Computed values

Zr3Hf3N8 (Imm2), neutral Hf vacancy (6-fold site), 28-atom cell, from the pure elements
functional: r2SCAN
remark: doubtful
defect formation energy: 12.01 eV

Sn4Ge5Si5 (P1, no. 1), Li_{i}^0, 28-atom supercell, referenced to the pure elements
functional: PBEsol
defect formation energy: 0.04 eV

TaNb2N3 (P-6m2, no. 187), V_{Ta}^0, 24-atom supercell, referenced to the pure elements
functional: MACE-MPA-0 (machine-learned potential)
defect formation energy: 2.44 eV

TaNbW2Se8 (P-6m2, no. 187), V_{Se}^0 (site 4 of 4), 36-atom supercell, referenced to the pure elements
functional: SevenNet-l3i5 (machine-learned potential)
remark: doubtful: it includes the strain energy of another functional's geometry
defect formation energy: 1.83 eV